Simulation summary

Compound  Case  Functional  Remark  Initial-state part of the C 1s shift (relative to C bonded to H, 2 C and Hf in gaseous HfCp(NMe2)3, after adding the adsorbate-free surface's work function) [eV]
pristine (010) facet of Pnma NiSi (smallest lattice constant b)  C atom (bonded to H, 2 C and Hf; one of 5 alike) of intact adsorbed HfCp(NMe2)3, coverage 0.44 per nm²  r2SCAN ΔSCF on r2SCAN+rVV10 geometries  not checked against measurements; the thin slab distorts; the surface is metastable, as it has a lower form  1.65